Computed values

| Formula | Symmetry | Case | Method | Remark | Result |
|---|---|---|---|---|---|
| IGZO | P2/m, No. 10 | S-for-O substitution, Ga and Zn ordered in rows, charge +1, spin 1/2, on the O site with 2 Ga and 2 Zn at a mean 2.03 Å, about Cs symmetry | r2SCAN on HSE06 geometries | this charge is never the stable one | net spin on all the Ga atoms -0.01 electrons; net spin on all the In atoms 0.00 electrons; net spin on all the O atoms 0.46 electrons; net spin on all the S atoms 0.48 electrons; net spin on all the Zn atoms 0.08 electrons |
| wurtzite gallium nitride | - | Li-for-Ga substitution, charge 0, spin 1, about Cs symmetry | r2SCAN on HSE06 geometries | - | net spin on all the Ga atoms -0.05 electrons; net spin on all the Li atoms 0.04 electrons; net spin on all the N atoms 2.01 electrons |